DFT results

Heusler FeRu2Si(110) surface, FeRu2Si-terminated, with FeRu2Si beneath
functional: DFT-r2SCAN
electron work function: 4.66 eV

ScNbCo2Bi2 [Pmn21], (001) surface, ending in Co over ScBi
functional: DFT-r2SCAN
electron work function: 3.66 eV

BHf3N3Zr(100) surface [#221], HfZrN2-terminated, with Hf2BN beneath
functional: DFT-r2SCAN
electron work function: 2.25 eV

Au2CaLa3(011) surface [#26], LaAu-terminated, with Ca beneath
functional: DFT-r2SCAN
electron work function: 2.97 eV

AuRuTe4 [P2/m], (001) surface, ending in Te over Ru
functional: r2SCAN+rVV10
electron work function: 4.66 eV

Al3Hf2Ta2(10-11) surface [#191], Ta-terminated, with Hf beneath
functional: DFT-r2SCAN
electron work function: 3.67 eV

C4Hf8N(0001) surface [#166], terminated by half a layer of N, with 4 Hf beneath
functional: DFT-r2SCAN
electron work function: 4.62 eV

Fe5CoAl6 [P2/m], (011) surface, ending in Fe over Al and Fe
functional: DFT-r2SCAN
electron work function: 4.02 eV